Substitutional iodine on the sulfur site (I_S) (next to 2 Cu and 2 Zr) in a sheet of Cu₂ZrS₃ (1 in 18) was studied in PBEsol (remark: doubtful), where its vacuum work function equals 4.6 eV.
The (110) facet of cubic Fr₂NiCl₆ (space group No. 225) (14.5 Å film) was studied in HISS+SOC (remark: doubtful: it includes the strain energy of another functional's geometry), where its surface energy per unit area equals 0.1 J m-2.